Simulation summary

W(CO)6 precursor or reactant on an unpassivated β-Ga2O3(010) surface, adsorbed as the whole molecule, 0.73 per square nanometre / r2SCAN+rVV10 (remark: the surface is metastable, as it has a lower form) / shortest W-Ga bond length between adsorbate and surface: 2.75 Å / shortest O-Ga bond length between adsorbate and surface: 1.98 Å / shortest C-O bond length between adsorbate and surface: 1.34 Å / largest W-C bond length change, adsorbed minus free molecule: 0.201 Å / largest C-O bond length change, adsorbed minus free molecule: 0.110 Å